Simulation summary

Formula & Theory & Remark & Result \\
\hline
*MoO₂(C₂H₅)Cl + *H → *MoO₂Cl + *C₂H₆ on Mo(110) & harmonic transition-state theory on optB88-vdW//rev-vdW-DF2 & the same calculation in rev-vdW-DF2 missed its lab check on barriers; further bonds break past the saddle & log10 of the forward rate constant in s⁻¹ (200 °C, per site at unit coverages) 1.0; log10 of the forward rate constant in s⁻¹ (300 °C, per site at unit coverages) 3.2; log10 of the forward rate constant in s⁻¹ (400 °C, per site at unit coverages) 4.8; log10 of the backward rate constant in s⁻¹ (300 °C, per site at unit coverages) 4.6 \\
the reaction cyclo[C(C(C)(CH3))CHCHC(CH)CHCH]* → cyclo[C(C(C)(CH3))CHCHC(C)CHCH]* + H* on Ru(10-11) & harmonic transition-state theory on optB88-vdW//rev-vdW-DF2 & the same calculation in rev-vdW-DF2 missed its lab check on barriers & log10 of the forward rate constant in s⁻¹ (200 °C) 7.6; log10 of the forward rate constant in s⁻¹ (300 °C) 8.6; log10 of the forward rate constant in s⁻¹ (400 °C) 9.4; log10 of the backward rate constant in s⁻¹ (300 °C, per site at unit coverages) 6.3 \\
HCHO* → CH₂* + O* on Rh(211) & harmonic transition-state theory on RPBE//rev-vdW-DF2 & - & log10 of the forward rate constant in s⁻¹ (200 °C) -0.3; log10 of the forward rate constant in s⁻¹ (300 °C) 2.0; log10 of the forward rate constant in s⁻¹ (400 °C) 3.5; log10 of the backward rate constant in s⁻¹ (300 °C, per site at unit coverages) -0.9; log10 of the reaction probability per collision from the gas (300 °C) -7.8 \\